DFT results

Q: What does RPBE ΔSCF on r²SCAN+rVV10 geometries give for a surface Cu atom (bonded to 9 Cu, and to In of the adsorbate; level with the adsorbate-free surface's top heavy atom; one of 3 alike) beside intact adsorbed InCp on bare (111)-oriented copper surface (surface coverage 1.14 nm⁻²) (remark: its lab check passed, but had no case like this)?
A: The Cu 2p3/2 core-level binding energy relative to EF (calibrated against one experimental peak) is 932.86 eV and the ΔEB(Cu 2p3/2) relative to the substrate line is 0.05 eV.